w-BN, (11-20)-plane biaxial strain: +0.5% by GGA-PBEsol => minimum optical phonon frequency ω_min at the Γ point (imaginary modes negative) 466.9 1/cm, average κ_L at 300 K 672.9 W/m·K, 300 K lattice thermal conductivity (LTC) transverse to the c axis 691.6 W/m·K, lattice thermal conductivity κ_L along c at 300 K 635.4 W/m·K, Tr(κ_L)/3 at 300 K with zero isotopic mass variance 1266 W/m·K; vs observed: unstrained BN (h-BN, P63/mmc): thermal conductivity = 602 W/(m K) (in the basal plane, 298 K, trilayer, uncertainty 247); unstrained BN (hexagonal, P63/mmc): thermal conductivity = 3 W/(m K) (along c, approximate value); unstrained BN (phase not stated): thermal conductivity = 60 W/(m K) (ceramic, 298 to 373 K)
Nb5TaZr2Se12 in P1 by GGA-PBEsol => minimum optical phonon frequency ω_min at the Γ point (imaginary modes negative) 64.06 1/cm
Fe2LaSi in R-3m by r2SCAN meta-GGA => minimum optical phonon frequency ω_min at the Γ point (imaginary modes negative) 74.68 1/cm
Ga3NPAs in P3m1 by GGA-PBEsol => minimum optical phonon frequency ω_min at the Γ point (imaginary modes negative) 58.05 1/cm